With full matrix elements in PBEsol, on HSE06's bands, we obtain for hexagonal CsLuO₂ (P6₃/mmc) (carriers: electrons) a μe from full e–ph matrix elements of 55 cm²/Vs.
Calculations on tetragonal BeNH (P4/nmm) (carriers: electrons) with full matrix elements in PBEsol, on HSE06's bands yield a μe from full e–ph matrix elements of 490 cm²/Vs.
With full matrix elements in PBEsol, on HSE06's bands, we obtain for NaSmSe2 (R-3m) a μe from full e–ph matrix elements of 50 cm²/Vs and a hole mobility calculated with full matrix elements of 15 cm²/Vs.
Calculations on hexagonal PbI₂ (P6₃/mmc) (carriers: electrons) with full matrix elements in PBEsol, on HSE06's bands yield a μe from full e–ph matrix elements of 14 cm²/Vs.
With full matrix elements in PBEsol, on HSE06's bands, we obtain for orthorhombic K₂LiP (Cmcm) a μe from full e–ph matrix elements of 150 cm²/Vs.